Calculated properties

r2SCAN predicts that AlO in Imm2 has a volume of 14.5 Å³/atom.
r2SCAN predicts that Al₃Au₆Nb₂Ta in Cmmm has a density of states within about 0.4 eV of the Fermi level of 0.465 states/eV per atom.
PBEsol predicts that MnCuAs in P4/nmm (-3% biaxial strain in the (001) plane, other dimensions held) (remark: not the ground state; without LO-TO splitting) has a highest zone-center phonon of 286 cm-1.
HSE06 gives Cr₂AgScO₈ in I-4m2 a calculated band gap of 2.11 eV.
GW (G0W0@HSE06) predicts that B₅N₃PAs in Imm2 (at 2 GPa) has a calculated smallest direct gap of 1.580 eV.
PET-OMat-S (machine-learned potential) predicts that Zn₄CoMn in P4/mmm (-2% uniaxial strain along [100]) (remark: without LO-TO splitting) has a highest zone-center phonon of 239 cm-1.
r2SCAN+D3(BJ) predicts that BiGaSr₂O₆ in C2/m (remark: doubtful) has a mean electronic relative permittivity of 5.102 and a long-wavelength refractive index (mean over directions) of 2.259.
r2SCAN gives Zr6PdSb in Pm-3 (on the lattice of Ti6PdSb) an electron-phonon coupling constant λ of 0.331 and an electrons' mean free path at 300 K of 5.819 nm.
HSE06 predicts that AlGa3AsSb3 in Pmm2 has a highest zone-centre vibration of the computed cell of 338.5 cm⁻¹ and an energy of mixing from Ga4AsSb3 and Al4AsSb3 in the Pmm2 structure of -6.354 meV/atom.
optB86b-vdW gives AlInPAs in R3m (at 2 GPa) a volume of 23.8 Å³/atom.
PBEsol predicts that Zn₃PbSe₂STe in Cm (on the lattice of CdZn3Se2STe) (remark: doubtful: this method may have relaxed the cell to another structure than the given one) has a lowest optical phonon at the zone centre (negative if imaginary) of 36.10 cm⁻¹.
PET-OMAD-S (machine-learned potential) predicts that AlGaScN₃ in Imm2 (remark: without LO-TO splitting) has a highest zone-center phonon of 628 cm-1.